Calculated properties

Crystal	Symmetry	Case	Theory	Result
W	No. 229	solute element Mo at the (110)-oriented free surface, surface: vicinal (5 4 -1), unreconstructed, step direction: [1-11], terrace width: 11.6 Å, coverage: 1 Mo per 8.2 Å of step, site: step-attached adatom	PBEsol	Δz above the unrelaxed step-edge atoms -0.29 Å; lateral distance from the unrelaxed step edge (positive towards the lower terrace) 2.43 Å; d_min(Mo-W) 2.42 Å
intermetallic NiAl	No. 221	adsorbed H* on the (110) facet, unreconstructed vicinal (5 4 -1) surface, steps along [1-11], 10.5 Å terraces, one H per 9.9 Å of step, H at the step bonded to 1 step-foot Ni and 1 terrace Ni	PBEsol	Δz above the unrelaxed step-edge atoms -1.11 Å; lateral distance from the unrelaxed step edge (positive towards the lower terrace) 2.58 Å; d_min(H-Ni) 1.67 Å
Cu	No. 225	solute element Ge at the (111)-oriented free surface, substitutional Ge on an edge Cu site of the {100}-microfaceted (A) step of unreconstructed (557), terrace width 12.4 Å, Ge spacing 7.6 Å along the step	PBEsol	Δz above the unrelaxed step-edge atoms -0.01 Å; lateral distance from the unrelaxed step edge (positive towards the lower terrace) -0.10 Å; d_min(Ge-Cu) 2.49 Å